Simulation summary

ClHLu (R-3m) | r2SCAN + SOC (remark: The undoped crystal's own electrons and holes change the coefficient by 10 μV/K or more up to 10²⁰ per cm³ at 300 K, up to 10²⁰ at 600 K and up to 10²⁰ at 900 K, and the second set's often at heavier doping and lower temperature too. Those values, of which some even have their sign reversed, hang on the overlap, and on giving electrons and holes the same relaxation time. r2SCAN can close a real gap. HSE06 gives these bands no gap) | intrinsic electrical conductivity divided by the relaxation time at 300 K 52 ×10¹⁸ per Ω m s | intrinsic electrical conductivity divided by the relaxation time at 600 K 52 ×10¹⁸ per Ω m s | intrinsic electrical conductivity divided by the relaxation time at 900 K 54 ×10¹⁸ per Ω m s